First-principles data

Mg_i in beta-Mg2Si was studied in r2SCAN with HSE06 band edges (remark: further charges may be stable), where its transition level above valence band (+2/+1) equals 0.53 eV, its transition level below conduction band (+2/+1) equals 0.04 eV, its transition level above valence band (+1/0) equals 0.55 eV and its transition level below conduction band (+1/0) equals 0.01 eV.

The (001) surface of CoSF (P2/m) (ending in F over Co, from the bulk band edges) was studied in DFT-HSE06, where its ionization energy equals 6.98 eV.